Computed values

[HISS] model 2 of an O vacancy with added 2 F near the a-SiO₂/a-InGaZnO₄ interface, 0.4 Å from interface 1 on the amorphous SiO₂ side (remark: one site in one model; shallow levels aren't counted): stable charge state across the a-InGaZnO₄ band gap = 0.00 e